First-principles data

When a surface Zn atom (bonded to 4 O, and to O of the adsorbate; 1.1 Å below the adsorbate-free surface's top heavy atom) beside intact adsorbed MoO2Cl2 on hydroxyl-terminated wurtzite ZnO(0001) with bridging OH at a surface density of 5.6 nm⁻² (adsorption density 0.92 nm⁻²) is calculated with r²SCAN ΔSCF on r²SCAN+rVV10 geometries (remark: its lab check passed, but had no case like this; the slab has an unscreened polarization field; partly dissociated, with a bond stretched by over 18%; a bond of the surface opens), the screening component of the substrate-referenced zinc 2p3/2 binding-energy shift is 0.23 eV.